DFT results

compound	symmetry	system	theory	lowest zone-center optical phonon frequency (negative if imaginary) [1/cm]
hexagonal Zr₄SiC₂P	P6̄m2	-	PET-OMAD-S (machine-learned potential)	100.5
rhombohedral Zr₃SeS₅	R3	(0001) biaxial strain, ε = +0.5%	r2SCAN+D3(BJ)	65.23
orthorhombic Cd₂AlPN₄	Pmn2₁	-	r2SCAN	79.85
cubic iron rhodium cobalt silicide (FeRhCoSi)	F4̄3m	+1% axial strain in the [001] direction	PBEsol	122.2